Calculated properties

crystal  space group  system  theory  remark  result
Cu2MnAl Heusler alloy  -  transition: Curie  PBE linear response  -  magnon bandwidth by linear response 200 meV
NbMoI8  Ccc2  -  r2SCAN+rVV10  -  volume 37 Å³ per atom
Zr3Ti2Ir3  P63/mcm  -  r²SCAN  the magnetic order is undecided  net moment 0.0 μB per atom
PtSiS  Pca21  -  r2SCAN+rVV10  -  density 8.72 g/cm³; energy above competing phases -85 meV/atom; cohesive energy 5.51 eV/atom
LiSc2I6  P-31m  -  r2SCAN+rVV10  -  energy to give off solid I 1.97 eV per atom; mass that the first step gives off as I 73.9 %
Pb2SnF6  Pm  -  r²SCAN  -  density 6.96 g/cm³; cohesive energy 4.04 eV/atom
CuSiB6  Pbca  -  HSEsol  -  volume 9 Å³ per atom
Tl2Si(BO3)2  R-3m  -  r²SCAN  -  net moment 0.0 μB per atom
Lu2BeO4  I4/mmm  -  HSE06  -  energy of formation -3.2 eV per atom
RbAgF4  C2/m  -  r²SCAN  -  net moment 0.0 μB per atom
CsC2N3  P-62m  -  r²SCAN  -  net moment 0.0 μB per atom
Ba2BiUO6  R-3  -  r²SCAN  -  energy of formation -2.9 eV per atom
CrO  R-3m  -  HSE06  -  calculated least direct gap 0.68 eV; density 4.95 g/cm³
BaPbCu2O4  I4mm  -  r²SCAN  -  largest atomic moment 0.47 μB; magnetisation 0.00 T; size of the spin polarisation at Fermi level 0.0 %; lead of parallel spins over the best other order -29 meV per magnetic atom
Li2Mo2O7  C2  -  r²SCAN  -  volume 20 Å³ per atom
AlOI  Pca21  -  GGA-PBE  -  volume 25 Å³ per atom
LaRhSi  P4/nmm  -  GGA-PBE  -  energy of formation -0.9 eV per atom
Cs3Pb2F11  I4/mmm  -  GGA-PBEsol  -  density 4.71 g/cm³
Mn2NbO6  P42/mnm  -  r²SCAN  -  volume 10 Å³ per atom
La2YMn3P3O3  Pmmn  -  r²SCAN  -  energy of formation -2.2 eV per atom
half-Heusler TaRuSb  -  -  r²SCAN  -  net moment 0.0 μB per atom
W2MnB2  Immm  -  r²SCAN  -  energy of formation -0.4 eV per atom
Cs2FeF6  I4/mmm  -  GGA-PBE  -  volume 21 Å³ per atom
YbAl2  Fd-3m  -  r²SCAN  -  energy of formation -0.5 eV per atom
LaIr3Si2  Cccm  -  r²SCAN  -  density 12.81 g/cm³; energy above competing phases 12 meV/atom; cohesive energy 6.80 eV/atom; states at Fermi level 0.24 per eV per atom
BiMgO2Br  P4mm  -  optB86b-vdW  -  energy of formation -1.8 eV per atom
TlSbTe2  R-3m  -  rev-vdW-DF2  -  net moment 0.0 μB per atom
Ba2Cu3O5  P-62m  -  r²SCAN  -  calculated band gap 1.3 eV
La4Mg2PdAl3  Immm  -  r²SCAN  -  net moment 0.0 μB per atom
LuTaO4  Cmc21  -  HSE06  -  calculated band gap 5.2 eV
RbCuHgTe2  I-4m2  -  HSEsol  -  net moment 0.0 μB per atom
NiTiS3  R-3  -  r²SCAN  -  volume 17 Å³ per atom